Calculated properties

RPBE//rev-vdW-DF2 predicts that the CH3CH(CH2)CH3 elimination step Al(CH3CH(CH2)CH3)(EtCp)* ⟶ Al(EtCp)* + CH3CH(CH2)CH3* on a RuAl(110) slab with mixed Al/Ru termination (remark: this method puts whole depositions too far uphill; an adsorbate's ring lies on the surface, and has nearly left its metal) has a reaction energy (each species adsorbed separately) of -0.32 eV.

optB88-vdW//rev-vdW-DF2 gives the surface reaction HCHO* → HCO* + H* on the (0001) face of ruthenium at an initial methylcyclopentadienyl (MeCp) coverage of 1.9 nm⁻² (1.59 nm² cell) (remark: not checked against measurements; an adsorbed state may be short-lived) a reaction energy (each species adsorbed separately) of -0.52 eV.